Computed values

Task: estimate the optB88-vdW result for a neutral nitrogen-site vacancy (V_N) in SrLa2InN (P4/mmm) (30-atom cell).
Answer: density of states within about 0.4 eV of the Fermi level 0.681 states/eV per atom